Relaxed structures from a DFT study of Si on Ga's site next to Zn on Ga's site in GaP (F-43m)

They can include metastable forms and reference structures, such as a clean host or a free molecule. Learned potentials proposed many of the starting structures, and made any amorphous part.

A periodic cell (Ga126P128SiZn), relaxed in HSE06:
256
Lattice="-10.9302 10.9302 10.9302 10.9302 -10.9302 10.9302 10.9302 10.9302 -10.9302" pbc="T T T"
Ga 8.208 10.922 -8.2
P 9.583 9.548 -6.834
P 6.838 12.29 -6.833
Ga 8.201 8.195 -5.471
Ga 5.464 16.394 -5.465
P 6.829 4.101 -4.101
P 12.297 4.1 -4.093
P 9.582 6.83 -4.118
P 12.292 9.547 -4.11
P 6.836 9.561 -4.103
Ga 5.466 2.732 -2.732
Ga 10.926 2.729 -2.728
Ga 16.394 2.735 -2.733
Ga 2.733 5.463 -2.731
Ga 8.207 5.463 -2.743
Ga 13.669 5.473 -2.731
Ga 5.467 8.195 -2.736
Ga 10.932 8.197 -2.733
Ga 2.733 10.936 -2.728
Ga 8.2 10.928 -2.735
Ga 5.468 13.654 -2.742
P 1.367 1.366 -1.365
P 6.827 1.369 -1.37
P 12.297 1.367 -1.367
P 17.758 1.366 -1.368
P 4.099 4.097 -1.366
P 9.564 4.1 -1.367
P 15.029 4.1 -1.366
P 1.368 6.831 -1.364
P 6.838 6.83 -1.374
P 12.297 6.832 -1.366
P 4.099 9.562 -1.368
P 9.563 9.561 -1.368
P 1.366 12.311 -1.352
P 6.834 12.296 -1.368
P 4.1 15.023 -1.381
Ga 0.001 0.002 -0.001
Ga 5.488 -0.011 0.016
Ga 10.925 0 -0.001
Ga 16.393 0.002 -0.001
Ga 2.737 2.728 0.006
Ga 8.197 2.728 -0.001
Ga 13.662 2.734 0
Ga 5.47 5.461 -0.004
Ga 10.931 5.465 0
Ga 2.735 8.193 0.001
Ga 8.199 8.196 -0.001
Ga 0.001 10.929 0.001
Ga 5.471 10.924 -0.007
Ga 2.758 13.667 -0.001
Ga 0.003 16.422 -0.001
Ga 5.438 16.376 0.017
Ga 2.713 19.102 0.017
P 1.374 -1.356 1.368
P 12.293 -1.366 1.366
P 17.76 -1.366 1.366
P -1.366 1.368 1.365
P 4.1 1.361 1.367
P 9.563 1.366 1.367
P 15.028 1.366 1.366
P 1.365 4.099 1.364
P 6.831 4.096 1.366
P 12.297 4.1 1.367
P 4.101 6.828 1.365
P 9.563 6.831 1.366
P 1.365 9.561 1.366
P 6.831 9.563 1.366
P -1.355 12.308 1.367
P 4.099 12.289 1.364
P 1.402 15.065 1.413
P 4.045 17.709 1.417
Ga 10.922 -2.731 2.734
Ga 16.391 -2.731 2.73
Ga 8.178 -0.019 2.71
Ga 13.659 0 2.731
Ga -0.004 2.739 2.734
Ga 5.465 2.725 2.734
Ga 10.928 2.731 2.729
Ga 16.399 2.729 2.732
Ga 2.732 5.462 2.734
Ga 8.197 5.462 2.731
Ga 13.664 5.467 2.731
Ga -0.002 8.194 2.734
Ga 5.466 8.194 2.73
Ga 10.926 8.202 2.732
Ga -2.729 10.935 2.735
Ga 2.732 10.921 2.73
Ga 8.189 10.941 2.73
Ga 5.462 13.676 2.702
Si 2.735 16.399 2.707
Ga 0.012 19.126 2.702
Zn 5.461 -2.736 2.756
Ga 2.743 0.003 2.759
Ga -0.002 13.661 2.758
P 4.052 15.085 4.047
P 1.422 17.716 4.047
P 6.841 -4.095 4.095
P 12.294 -4.097 4.1
P 17.759 -4.098 4.097
P 4.101 -1.356 4.095
P 9.556 -1.366 4.098
P 15.026 -1.367 4.098
P 1.359 1.377 4.098
P 6.831 1.359 4.098
P 12.294 1.365 4.098
P -1.371 4.103 4.099
P 4.1 4.097 4.1
P 9.562 4.097 4.098
P 15.03 4.097 4.097
P -4.101 6.833 4.1
P 1.363 6.829 4.101
P 6.83 6.829 4.098
P 12.294 6.833 4.097
P -1.369 9.562 4.1
P 4.099 9.562 4.097
P 9.557 9.571 4.098
P -4.102 12.295 4.1
P 1.365 12.288 4.099
P 6.814 12.316 4.096
P -1.376 15.028 4.099
Ga 10.931 -5.466 5.468
Ga 16.391 -5.465 5.463
Ga 5.489 -5.422 5.45
Ga 8.194 -2.751 5.459
Ga 2.775 -2.708 5.45
Ga 13.659 -2.73 5.468
Ga 0.007 0.002 5.463
Ga 5.446 -0.003 5.459
Ga 10.923 -0.004 5.46
Ga 16.397 -0.005 5.461
Ga -2.732 2.732 5.465
Ga 2.731 2.734 5.468
Ga 8.193 2.726 5.46
Ga 13.662 2.73 5.46
Ga -0.007 5.466 5.472
Ga 5.467 5.462 5.468
Ga 10.927 5.465 5.46
Ga -2.738 8.197 5.472
Ga 2.732 8.195 5.463
Ga 8.192 8.2 5.461
Ga 13.661 8.197 5.465
Ga -5.467 10.926 5.472
Ga -0.006 10.923 5.471
Ga 5.462 10.935 5.459
Ga -2.74 13.657 5.471
Ga 2.709 13.674 5.453
Ga 0.011 16.373 5.453
P 12.298 -6.833 6.833
P 4.101 -4.096 6.83
P 9.571 -4.097 6.837
P 15.027 -4.099 6.831
P 6.832 -1.365 6.823
P 12.295 -1.36 6.836
P -1.366 1.364 6.829
P 4.1 1.374 6.837
P 9.564 1.367 6.832
P 15.029 1.363 6.827
P -4.099 4.099 6.832
P 1.364 4.101 6.833
P 6.837 4.098 6.836
P 12.294 4.098 6.826
P -6.832 6.832 6.831
P -1.376 6.831 6.841
P 4.098 6.83 6.831
P 9.559 6.832 6.827
P -4.103 9.56 6.84
P 1.368 9.562 6.829
P 6.828 9.569 6.828
P -6.833 12.288 6.841
P -1.368 12.295 6.832
P 4.096 12.316 6.812
P 6.814 15.025 6.82
Ga 10.93 -8.199 8.197
Ga 8.192 -5.464 8.186
Ga 5.472 -2.725 8.194
Ga 10.933 -2.734 8.202
Ga 2.733 -0.005 8.186
Ga 8.194 -0.003 8.192
Ga -0.002 2.733 8.198
Ga 5.463 2.736 8.202
Ga 10.93 2.733 8.195
Ga -2.749 5.469 8.215
Ga 2.73 5.467 8.2
Ga 8.203 5.467 8.202
Ga 13.66 5.463 8.189
Ga -5.471 8.193 8.211
Ga -0.001 8.199 8.199
Ga 5.462 8.201 8.194
Ga 10.921 8.202 8.188
Ga -8.195 10.915 8.215
Ga -2.735 10.929 8.204
Ga 2.73 10.94 8.187
Ga 8.195 10.933 8.195
P 12.29 6.834 9.55
P 9.558 -6.832 9.558
P 6.832 -4.098 9.561
P 4.099 -1.365 9.561
P 9.565 -1.363 9.564
P 1.365 1.361 9.558
P 6.834 1.368 9.564
P -1.367 4.101 9.565
P 4.097 4.102 9.566
P 9.577 4.099 9.578
P -4.118 6.831 9.592
P 1.364 6.832 9.565
P 6.829 6.832 9.562
P -6.832 9.545 9.592
P -1.364 9.561 9.56
P 4.097 9.571 9.557
P 9.562 9.567 9.562
Ga 8.196 -8.197 10.928
Ga 5.467 -5.462 10.929
Ga 10.928 -5.467 10.927
Ga 2.735 -2.73 10.929
Ga 8.199 -2.731 10.928
Ga 0 -0.001 10.928
Ga 5.465 0.002 10.928
Ga -2.731 2.734 10.929
Ga 2.73 2.731 10.927
Ga 8.196 2.734 10.932
Ga -0.006 5.471 10.936
Ga 5.46 5.469 10.931
Ga -2.744 8.221 10.946
Ga 2.728 8.203 10.927
Ga 8.191 8.204 10.923
P 6.831 -6.831 12.296
P 4.101 -4.096 12.296
P 9.563 -4.099 12.295
P 1.366 -1.366 12.296
P 6.836 -1.361 12.295
P -1.366 1.367 12.296
P 4.098 1.366 12.295
P -4.089 4.107 12.298
P 1.366 4.098 12.295
P 6.827 4.099 12.296
P -1.373 6.833 12.297
P 4.095 6.835 12.295
P 9.556 6.833 12.295
P -4.115 9.549 12.299
Ga 8.195 -5.463 13.663
Ga 5.468 -2.729 13.663
Ga 2.734 -0.002 13.663
Ga 0.006 2.729 13.664
Ga 5.461 2.731 13.664
Ga -2.73 5.477 13.689
Ga 2.728 5.466 13.664
Ga 8.188 5.466 13.661
P 4.099 -1.367 15.03
P 1.37 1.362 15.03
P -1.356 4.092 15.028
P 4.096 4.097 15.031
Ga -0.001 0.002 16.395
Ga -2.731 2.74 16.393
Ga 2.733 2.726 16.402
P 1.366 -1.366 17.762
P -1.369 1.368 17.76

A periodic cell (Ga126P128SiZn), relaxed in DD-r2SCAN (10.7% exact exchange):
256
Lattice="-10.8878 10.8878 10.8878 10.8878 -10.8878 10.8878 10.8878 10.8878 -10.8878" pbc="T T T"
Ga 8.176 10.881 -8.168
P 9.545 9.512 -6.806
P 6.811 12.243 -6.805
Ga 8.169 8.164 -5.449
Ga 5.445 10.884 -5.447
P 6.803 4.085 -4.084
P 12.25 4.085 -4.076
P 4.081 6.805 -4.083
P 9.544 6.804 -4.1
P 6.809 9.524 -4.086
P 12.245 9.511 -4.093
Ga 5.445 2.721 -2.72
Ga 10.884 2.718 -2.717
Ga 16.331 2.725 -2.721
Ga 2.723 5.442 -2.719
Ga 8.175 5.442 -2.731
Ga 13.617 5.452 -2.72
Ga 5.446 8.164 -2.725
Ga 10.89 8.166 -2.721
Ga 2.723 10.893 -2.717
Ga 8.168 10.886 -2.723
Ga 5.447 13.602 -2.73
P 1.362 1.361 -1.359
P 6.801 1.363 -1.363
P 12.249 1.362 -1.36
P 17.689 1.361 -1.362
P 4.083 4.082 -1.359
P 9.527 4.084 -1.36
P 14.971 4.085 -1.36
P 1.363 6.804 -1.358
P 6.811 6.804 -1.367
P 12.25 6.806 -1.36
P 4.083 9.525 -1.362
P 9.527 9.524 -1.362
P 6.807 12.248 -1.362
P 4.085 14.966 -1.374
P 1.36 12.262 -1.347
Ga 0.001 0.003 0
Ga 5.466 -0.011 0.017
Ga 10.882 0 0
Ga 16.329 0.002 -0.001
Ga 2.727 2.717 0.007
Ga 8.165 2.717 0
Ga 13.609 2.724 0.001
Ga 5.449 5.44 -0.003
Ga 10.889 5.444 0.001
Ga 2.725 8.162 0.001
Ga 8.167 8.164 -0.001
Ga 0.001 10.887 0.002
Ga 5.449 10.882 -0.006
Ga 2.747 13.613 -0.001
Ga 5.419 16.315 0.018
Ga 0.002 16.358 -0.001
Ga 2.704 19.029 0.018
P 1.369 -1.35 1.363
P 12.246 -1.36 1.361
P 17.691 -1.36 1.361
P -1.361 1.362 1.361
P 4.084 1.355 1.363
P 9.525 1.36 1.363
P 14.97 1.361 1.362
P 1.36 4.083 1.36
P 6.805 4.08 1.361
P 12.25 4.084 1.363
P -1.362 6.805 1.361
P 4.086 6.802 1.361
P 9.526 6.805 1.362
P 1.36 9.524 1.361
P 6.805 9.526 1.362
P 4.084 12.242 1.36
P -1.35 12.26 1.362
P 1.394 15.005 1.405
P 4.036 17.647 1.412
Zn 5.441 -2.724 2.746
Ga 10.88 -2.721 2.724
Ga 16.328 -2.721 2.721
Ga 2.734 0.002 2.749
Ga 8.146 -0.019 2.7
Ga 13.606 0 2.721
Ga -0.003 2.728 2.724
Ga 5.445 2.714 2.724
Ga 10.885 2.72 2.719
Ga 16.335 2.719 2.722
Ga -2.725 5.446 2.723
Ga 2.722 5.441 2.724
Ga 8.165 5.441 2.721
Ga 13.611 5.446 2.722
Ga -0.002 8.162 2.724
Ga 5.445 8.162 2.721
Ga 10.884 8.17 2.722
Ga -2.718 10.892 2.726
Ga 2.722 10.879 2.721
Ga 8.158 10.898 2.72
Ga -0.003 13.608 2.747
Ga 5.442 13.622 2.693
Si 2.726 16.337 2.698
Ga 0.011 19.053 2.693
P 4.04 15.024 4.036
P 1.413 17.651 4.036
P 6.812 -4.077 4.078
P 12.247 -4.081 4.085
P 17.69 -4.082 4.082
P 4.088 -1.353 4.078
P 9.519 -1.361 4.083
P 14.968 -1.361 4.083
P 1.354 1.371 4.083
P 6.804 1.354 4.082
P 12.246 1.36 4.083
P -1.365 4.087 4.084
P 4.085 4.082 4.085
P 9.525 4.081 4.083
P 14.972 4.081 4.082
P -4.084 6.806 4.085
P 1.358 6.803 4.086
P 6.804 6.803 4.083
P 12.247 6.807 4.082
P -1.363 9.525 4.085
P 4.084 9.525 4.082
P 9.52 9.534 4.083
P -4.086 12.247 4.085
P 1.36 12.24 4.084
P 6.789 12.268 4.081
P -1.37 14.97 4.084
Ga 5.469 -5.401 5.43
Ga 10.888 -5.444 5.448
Ga 16.328 -5.444 5.443
Ga 2.764 -2.696 5.43
Ga 8.161 -2.74 5.438
Ga 13.606 -2.719 5.447
Ga 0.007 0.002 5.443
Ga 5.425 -0.004 5.438
Ga 10.881 -0.004 5.44
Ga -2.721 2.722 5.445
Ga 2.721 2.723 5.448
Ga 8.161 2.715 5.44
Ga 13.609 2.719 5.44
Ga -5.445 5.443 5.445
Ga 5.446 5.441 5.447
Ga 10.885 5.444 5.44
Ga 2.722 8.163 5.443
Ga 8.161 8.168 5.441
Ga 5.441 10.892 5.439
Ga 2.7 13.62 5.434
Ga 0.01 16.31 5.434
Ga -0.007 5.445 5.451
Ga -2.727 8.165 5.451
Ga -5.445 10.884 5.451
Ga -0.006 10.881 5.45
Ga -2.729 13.605 5.45
P 12.251 -6.806 6.807
P 4.085 -4.08 6.804
P 9.533 -4.081 6.811
P 6.806 -1.359 6.797
P 12.247 -1.355 6.81
P -1.36 1.359 6.804
P 4.084 1.368 6.811
P 9.527 1.362 6.807
P 14.971 1.358 6.801
P -4.083 4.084 6.806
P 1.359 4.086 6.807
P 6.811 4.082 6.81
P 12.247 4.082 6.801
P -6.805 6.805 6.806
P -1.37 6.805 6.815
P 4.083 6.804 6.805
P 9.523 6.806 6.801
P -4.087 9.524 6.814
P 1.363 9.525 6.803
P 6.801 9.532 6.802
P -6.806 12.241 6.815
P -1.363 12.248 6.807
P 4.081 12.267 6.788
P 6.788 14.968 6.795
Ga 10.888 -8.167 8.167
Ga 8.161 -5.442 8.156
Ga 5.451 -2.714 8.163
Ga 10.891 -2.723 8.17
Ga 2.723 -0.004 8.156
Ga 8.162 -0.003 8.161
Ga -0.001 2.723 8.167
Ga 5.442 2.726 8.17
Ga 10.888 2.723 8.163
Ga -2.737 5.447 8.184
Ga 2.719 5.446 8.169
Ga 8.17 5.446 8.171
Ga 13.607 5.442 8.158
Ga -5.449 8.162 8.18
Ga -0.001 8.167 8.168
Ga 5.441 8.169 8.163
Ga 10.879 8.17 8.157
Ga -8.163 10.873 8.184
Ga -2.724 10.887 8.174
Ga 2.719 10.898 8.157
Ga 8.164 10.891 8.164
P 9.521 -6.805 9.522
P 6.805 -4.082 9.525
P 4.084 -1.36 9.525
P 9.528 -1.357 9.528
P 1.36 1.356 9.522
P 6.808 1.363 9.528
P -1.362 4.085 9.529
P 4.082 4.086 9.53
P 9.54 4.083 9.541
P 1.359 6.806 9.528
P 6.803 6.806 9.526
P 12.243 6.808 9.514
P -1.359 9.524 9.525
P 4.081 9.534 9.521
P 9.526 9.53 9.526
P -4.101 6.805 9.555
P -6.805 9.509 9.555
Ga 8.165 -8.165 10.887
Ga 5.446 -5.441 10.888
Ga 10.886 -5.446 10.886
Ga 2.724 -2.719 10.888
Ga 8.167 -2.721 10.887
Ga 0 -0.001 10.887
Ga 5.444 0.002 10.887
Ga -2.72 2.724 10.888
Ga 2.72 2.721 10.886
Ga 8.164 2.724 10.89
Ga -0.005 5.45 10.895
Ga 5.439 5.448 10.889
Ga -2.734 8.189 10.905
Ga 2.718 8.172 10.885
Ga 8.16 8.172 10.882
P 6.805 -6.805 12.249
P 4.085 -4.08 12.249
P 1.361 -1.361 12.249
P 6.809 -1.356 12.249
P -1.36 1.362 12.249
P 4.082 1.361 12.248
P 1.36 4.082 12.248
P 6.801 4.083 12.249
P 4.079 6.808 12.248
P 9.519 6.807 12.248
P -4.073 4.091 12.251
P -1.367 6.807 12.251
P -4.101 9.51 12.254
Ga 5.447 -2.718 13.611
Ga 2.724 -0.002 13.611
Ga 0.005 2.72 13.612
Ga 5.44 2.721 13.612
Ga 2.718 5.445 13.612
Ga 8.157 5.445 13.609
Ga -2.721 5.457 13.637
P 4.084 -1.362 14.972
P 1.365 1.357 14.972
P -1.351 4.077 14.971
P 4.08 4.081 14.973
Ga 2.721 -2.722 16.332
Ga -0.001 0.002 16.333
Ga -2.72 2.729 16.331
Ga 2.723 2.716 16.339
P 1.361 -1.36 17.694
P -1.364 1.363 17.692

A periodic cell (Ga126P128SiZn), relaxed in r2SCAN:
256
Lattice="-10.9039 10.9039 10.9039 10.9039 -10.9039 10.9039 10.9039 10.9039 -10.9039" pbc="T T T"
Ga 8.187 10.897 -8.18
P 9.559 9.526 -6.816
P 6.821 12.261 -6.815
Ga 8.181 8.176 -5.456
Ga 5.453 10.9 -5.455
Ga 5.45 16.355 -5.451
P 6.812 4.091 -4.09
P 12.267 4.091 -4.082
P 4.087 6.815 -4.088
P 9.558 6.814 -4.106
P 6.818 9.538 -4.091
P 12.263 9.525 -4.099
Ga 5.452 2.725 -2.723
Ga 10.899 2.722 -2.72
Ga 16.355 2.729 -2.725
Ga 2.727 5.45 -2.723
Ga 8.187 5.45 -2.735
Ga 13.636 5.46 -2.724
Ga 5.454 8.176 -2.729
Ga 10.906 8.178 -2.725
Ga 2.726 10.909 -2.721
Ga 8.18 10.903 -2.727
Ga 5.455 13.622 -2.734
P 1.364 1.363 -1.361
P 6.81 1.365 -1.365
P 12.267 1.364 -1.362
P 17.715 1.363 -1.364
P 4.089 4.088 -1.361
P 9.54 4.09 -1.362
P 14.992 4.091 -1.362
P 1.364 6.814 -1.36
P 6.821 6.814 -1.369
P 12.267 6.816 -1.362
P 4.089 9.539 -1.364
P 9.54 9.539 -1.364
P 6.817 12.266 -1.364
P 4.09 14.988 -1.375
P 1.362 12.28 -1.349
Ga 0 0.002 0.001
Ga 5.474 -0.012 0.018
Ga 10.898 0 0.001
Ga 16.353 0.002 0
Ga 2.731 2.721 0.007
Ga 8.177 2.721 0.001
Ga 13.629 2.728 0.001
Ga 5.456 5.448 -0.002
Ga 10.905 5.452 0.001
Ga 2.728 8.174 0.001
Ga 8.179 8.176 0
Ga 0 10.903 0.002
Ga 5.457 10.898 -0.006
Ga 2.751 13.633 -0.001
Ga 5.426 16.339 0.018
Ga 0.002 16.382 -0.001
Ga 2.708 19.057 0.018
P 1.37 -1.352 1.365
P 12.263 -1.362 1.364
P 17.717 -1.362 1.364
P -1.363 1.365 1.363
P 4.09 1.357 1.365
P 9.538 1.361 1.365
P 14.991 1.363 1.364
P 1.361 4.089 1.362
P 6.814 4.086 1.364
P 12.267 4.09 1.365
P -1.365 6.815 1.363
P 4.091 6.812 1.363
P 9.54 6.815 1.364
P 1.362 9.538 1.363
P 6.814 9.54 1.364
P -1.353 12.278 1.365
P 4.089 12.26 1.362
P 1.396 15.027 1.407
P 4.045 17.676 1.417
Zn 5.448 -2.729 2.749
Ga 10.895 -2.725 2.728
Ga 16.351 -2.725 2.725
Ga 8.156 -0.02 2.705
Ga 13.625 0 2.725
Ga -0.003 2.732 2.729
Ga 5.452 2.718 2.728
Ga 10.9 2.724 2.723
Ga 16.358 2.723 2.726
Ga 2.726 5.449 2.728
Ga 8.176 5.449 2.725
Ga -2.729 5.454 2.727
Ga 13.63 5.454 2.726
Ga -0.002 8.174 2.728
Ga 5.452 8.174 2.725
Ga 10.899 8.182 2.726
Ga -2.723 10.909 2.73
Ga 2.725 10.895 2.725
Ga 8.169 10.914 2.724
Ga 5.45 13.642 2.698
Si 2.731 16.362 2.702
Ga 0.011 19.081 2.698
Ga 2.738 0.001 2.754
Ga -0.003 13.628 2.751
P 4.046 15.046 4.043
P 1.415 17.677 4.043
P 6.819 -4.08 4.081
P 12.264 -4.087 4.091
P 17.715 -4.088 4.088
P 4.097 -1.358 4.081
P 9.532 -1.363 4.089
P 14.99 -1.363 4.089
P 1.357 1.373 4.089
P 6.814 1.355 4.089
P 12.263 1.362 4.089
P -1.368 4.093 4.091
P 4.09 4.088 4.091
P 9.539 4.087 4.089
P 14.994 4.087 4.088
P -4.091 6.816 4.091
P 1.36 6.813 4.092
P 6.814 6.813 4.089
P 12.264 6.817 4.088
P -1.366 9.539 4.091
P 4.089 9.539 4.088
P 9.534 9.548 4.089
P -4.092 12.265 4.091
P 1.361 12.258 4.09
P 6.799 12.286 4.088
P -1.373 14.992 4.09
Ga 5.477 -5.408 5.438
Ga 2.768 -2.699 5.438
Ga 8.172 -2.744 5.445
Ga 5.432 -0.004 5.445
Ga 10.896 -0.004 5.448
Ga 8.173 2.719 5.448
Ga 13.628 2.723 5.448
Ga 10.9 5.451 5.448
Ga 8.173 8.18 5.449
Ga 5.448 10.908 5.448
Ga 2.703 13.641 5.443
Ga 0.009 16.335 5.443
Ga 10.904 -5.452 5.456
Ga 16.352 -5.452 5.451
Ga 13.626 -2.723 5.455
Ga 0.006 0.002 5.451
Ga -2.725 2.726 5.453
Ga 2.724 2.727 5.456
Ga 5.453 5.449 5.455
Ga -0.008 5.453 5.459
Ga -2.731 8.177 5.459
Ga 2.725 8.175 5.451
Ga 13.628 8.177 5.453
Ga -5.454 10.9 5.459
Ga -0.006 10.897 5.459
Ga -2.734 13.625 5.459
P 12.268 -6.816 6.818
P 4.091 -4.085 6.814
P 9.546 -4.087 6.821
P 6.815 -1.361 6.807
P 12.264 -1.357 6.821
P -1.363 1.361 6.814
P 4.09 1.37 6.821
P 9.54 1.364 6.817
P 14.992 1.36 6.811
P -4.089 4.09 6.816
P 1.36 4.092 6.818
P 6.82 4.088 6.82
P 12.264 4.088 6.811
P -6.816 6.815 6.816
P -1.373 6.815 6.825
P 4.088 6.814 6.816
P 9.536 6.816 6.811
P -4.094 9.538 6.824
P 1.364 9.539 6.814
P 6.811 9.546 6.812
P -6.817 12.259 6.826
P -1.366 12.266 6.817
P 4.087 12.285 6.798
P 6.798 14.99 6.805
Ga 10.904 -8.179 8.179
Ga 8.172 -5.45 8.168
Ga 5.458 -2.718 8.175
Ga 10.906 -2.727 8.182
Ga 2.727 -0.004 8.168
Ga 8.173 -0.003 8.173
Ga -0.002 2.727 8.179
Ga 5.449 2.729 8.182
Ga 10.903 2.727 8.175
Ga -2.742 5.455 8.196
Ga 2.723 5.454 8.181
Ga 8.182 5.454 8.183
Ga 13.627 5.45 8.17
Ga -5.458 8.174 8.192
Ga -0.002 8.18 8.18
Ga 5.448 8.181 8.175
Ga 10.895 8.182 8.17
Ga -8.176 10.889 8.196
Ga -2.729 10.902 8.186
Ga 2.722 10.914 8.169
Ga 8.175 10.907 8.177
P 9.535 -6.815 9.537
P 6.815 -4.087 9.54
P 4.089 -1.362 9.54
P 9.541 -1.359 9.542
P 1.361 1.358 9.537
P 6.817 1.365 9.542
P -1.364 4.091 9.543
P 4.087 4.092 9.544
P 1.36 6.816 9.543
P 6.812 6.816 9.54
P 12.261 6.818 9.528
P -1.362 9.538 9.539
P 4.086 9.548 9.535
P 9.539 9.544 9.54
P 9.553 4.089 9.555
P -4.108 6.815 9.569
P -6.816 9.524 9.569
Ga 8.176 -8.177 10.903
Ga 10.901 -5.454 10.902
Ga 5.453 -5.449 10.904
Ga 2.728 -2.723 10.904
Ga 8.179 -2.725 10.903
Ga -0.001 0 10.903
Ga 5.452 0.002 10.903
Ga -2.725 2.728 10.904
Ga 2.723 2.725 10.902
Ga 8.175 2.728 10.906
Ga -0.006 5.458 10.911
Ga 5.446 5.455 10.905
Ga -2.739 8.201 10.922
Ga 2.721 8.184 10.901
Ga 8.171 8.184 10.898
P 6.814 -6.814 12.267
P 4.091 -4.086 12.268
P 1.362 -1.362 12.267
P 6.819 -1.358 12.267
P -1.363 1.364 12.267
P 4.087 1.363 12.267
P -4.08 4.098 12.269
P 1.362 4.088 12.266
P 6.81 4.089 12.267
P -1.37 6.817 12.269
P 4.085 6.818 12.267
P 9.533 6.817 12.266
P -4.11 9.521 12.275
Ga 5.454 -2.722 13.631
Ga 2.727 -0.002 13.631
Ga 0.004 2.724 13.633
Ga 5.447 2.725 13.632
Ga 2.721 5.453 13.632
Ga 8.168 5.453 13.629
Ga -2.726 5.465 13.657
P 4.089 -1.364 14.995
P 1.366 1.36 14.994
P -1.354 4.084 14.993
P 4.085 4.087 14.996
Ga -0.001 0.002 16.357
Ga -2.725 2.733 16.355
Ga 2.726 2.72 16.363
P 1.363 -1.362 17.72
P -1.366 1.365 17.718
